| Crystal | Symmetry | System | Functional | Remark | Heat of formation [eV/atom] | observed |
|---|---|---|---|---|---|---|
| SnBi2CoO6 | R3 | - | r2SCAN meta-GGA | doubtful: it includes the strain energy of another functional's geometry | -1.42 | - |
| WZrNb2Ta2N6 | P-6 | - | r²SCAN+rVV10 | doubtful: it includes the strain energy of another functional's geometry | -1.36 | - |
| HfZrSnSe6 | P3m1 | - | PET-OMat-S+D3(BJ) (machine-learned potential) | - | -1.02 | - |
| ordered Zr0.5Ti0.5N | P4/mmm | - | DFT (PBE) | doubtful: it includes the strain energy of another functional's geometry | -1.68 | - |
| Bi2S | P-3m1 | - | PBE+D3(BJ) | - | -0.21 | - |
| Pb2CrN2 | I4/mmm | - | PET-OMat-S (machine-learned potential) | doubtful: it includes the strain energy of another functional's geometry | 0.53 | - |
| ZrNbNi2Ge2 | Pm | - | DFT (PBE) | - | -0.59 | - |
| W2VSi6 | C2/m | - | PET-OMat-S (machine-learned potential) | - | -0.37 | - |
| gamma-Ca2SiO4 | Pnma | - | DFT-LDA | doubtful: it includes the strain energy of another functional's geometry | -3.45 | formation enthalpy -539 kcal/mol (γ, single crystal, 298 K) |
| Co7Ta3W3 | R3m | - | LAK | doubtful: it includes the strain energy of another functional's geometry | 0.20 | - |
| Cs2HgBiF6 | Fm-3m | - | PET-MAD-S 1.6 (machine-learned potential) | - | -2.43 | - |
| MoNbN2 | P-6m2 | - | DFT (PBE) | - | -0.62 | - |
| PtSSe | P3m1 | P3m1 order with 25% unlike pairs | DFT-LDA | doubtful: it includes the strain energy of another functional's geometry | -0.50 | - |
| ideal beta-cristobalite GeO2 | Fd-3m | - | DFT (PBEsol) | doubtful: it includes the strain energy of another functional's geometry | -1.31 | GeO2 (phase not stated): formation enthalpy -580 kJ/mol, or -2.004 eV/atom (298 K) |
| HgPd3C | Pm-3m | - | DFT (PBE) | - | 0.12 | - |
| Cd2PCl | R-3m | - | PET-OMat-S (machine-learned potential) | - | -0.40 | - |
| In3Cd2RhCe | P-4m2 | - | MACE-MPA-0 (machine-learned potential) | - | -0.33 | - |
| BiAgO3 | R-3 | - | PBE+D3 | - | -0.58 | - |
| Ni12Lu2AsP6 | Pm | - | DFT (PBE) | - | -0.74 | - |
| PtMnAs | P-62m | FM ordering | DFT-LDA | doubtful: it includes the strain energy of another functional's geometry | 0.07 | - |
| ordered In0.5Ga0.5N | R-3m | - | DFT (PBEsol) | doubtful: it includes the strain energy of another functional's geometry | 0.05 | - |
| Ga2AlN3 | Cm | - | DFT (PBEsol) | - | -0.92 | - |
| Sn9Si3O16 | C222 | - | DFT (PBEsol) | - | -1.78 | - |
| SnAl2SrO6 | R32 | - | DFT (PBE) | - | -2.43 | - |